Compound  Space group  System  Functional  Remark  Result
Cd₂Au  P6₂22, #180  -  a learned potential, on a structure that the potential relaxed and DFT didn't  -  equilibrium volume V0 from ML force field relaxation only (no DFT relaxation) 19.08 Å^3/atom; ΔEf with both energy and relaxation from an ML potential instead of DFT -0.124 eV atom⁻¹; ML-potential decomposition energy (negative if stable, structure relaxed by the potential and not by DFT) 58 meV per atom
cupric selenide  F4̄3m, #216  -  DFT-r2SCAN  -  root mean square Fermi velocity 5.68 10⁵ m/s; ωp,a 5.82 eV; ωp (E ∥ b) 5.82 eV; Drude plasma frequency for E ∥ c 5.82 eV
BeNa₃F₅  I4/mcm, #140  -  DFT-r2SCAN  -  formation energy from the elements -3.2 eV atom⁻¹
Ta₂Pa₄Cu₃Ag₃N₁₂  P6̄2m, #189  -  DFT-HSE06  -  calculated energy gap 1.9 eV
TaB  I41/amd  spin-orbit: if heavy  Ziman's formula (on r²SCAN's electron-phonon coupling, with PBEsol's spin-orbit correction)  -  temperature coefficient of the phonon-limited resistivity at 300 K (r2SCAN, with any spin-orbit correction) 0.456 % per K
BiThSb  I4/mmm, #139  -  r²SCAN+rVV10  -  density ρ 10.24 g/cm^3; formation energy ΔEcp relative to the most competing phases 80 meV per atom; crystal binding energy relative to isolated atoms 4.66 eV atom⁻¹; electronic density of states at the Fermi level N(EF) 0.43 per eV per atom
SnMg₆Ca₃GeSi₃  P6₃, #173  (112̄1) facet  DFT-r2SCAN  may be polar  surface energy 1.0 J/m²
Cs4Cd2GeSiTe8  Cc  -  r²SCAN+rVV10  -  shear elastic modulus 6 GPa; Young's modulus E 15 GPa